Computed values

Q: What does PET-MAD-S 1.6 (machine-learned potential) give for Pd$_{25}$Ge$_9$ (P$\bar{3}$)?
A: The formation energy is -0.5 eV per atom.

Q: What does DFT (PBEsol) give for Mg5Zn (R32)?
A: The formation energy is 0.0 eV per atom.

Q: What does DFT (PBEsol) give for Ba$_2$MgGa$_7$ (P$\bar{4}$m2)?
A: The formation energy is -0.5 eV per atom.

Task: estimate the DFT (PBEsol) result for NbPd (P4/mmm).
Answer: formation energy -0.3 eV per atom

Q: What does SevenNet-0 (machine-learned potential) give for CoNi$_4$ (R$\bar{3}$m)?
A: The formation energy is 0.0 eV per atom.

Q: What does r2SCAN meta-GGA give for Sr$_3$Ta$_2$TiO$_9$ (P$\bar{3}$m1)?
A: The formation energy is -3.3 eV per atom.

Q: What does DFT (PBEsol) give for CaAuZn3 (Cmcm)?
A: The formation energy is -0.4 eV per atom.

Task: estimate the SevenNet-0 (machine-learned potential) result for Cu2ZnSiS3Se (Ama2).
Answer: formation energy -0.5 eV per atom